Calculations on C on the O site in monoclinic hafnia (charge +3, spin 1/2, on the O site with 3 Hf at a mean 2.08 Å, about C1 symmetry, nucleus: Hf with 6 O at 2.02 to 2.28 Å and 1 C at 2.45 Å, 2.45 Å from the atom with the most spin) with HSE06 hybrid DFT (remark: the isotropic part lacks core polarization) yield a hafnium-177 hyperfine interaction tensor eigenvalue closest to zero of 53.9 MHz, a ¹⁷⁷Hf principal hyperfine coupling constant (middle by magnitude) of 54.1 MHz and a ¹⁷⁷Hf principal hyperfine coupling constant (largest in magnitude) of 74.5 MHz.